Calculated properties

According to r2SCAN on HSE06 geometries, a nearest-neighbor V_N–Mg_Ga pair in wurtzite GaN in P63mc (charge +1, spin 1/2, about Cs symmetry, nucleus: Ga with 4 N at 1.93 to 1.98 Å, 3.06 Å from the atom with the most spin, mean of 2 alike, the lower in isotropic coupling's size of 2 such) (remark: this charge is never the stable one; rough, as it's sensitive to the k-mesh; the isotropic part lacks core polarization; in a test radical the isotropic part was over 25% off the all-electron value) has a ⁶⁹Ga isotropic hyperfine coupling of 24.0 MHz and a ⁶⁹Ga anisotropic hyperfine parameter b (A∥ = a + 2b) of 1.96 MHz.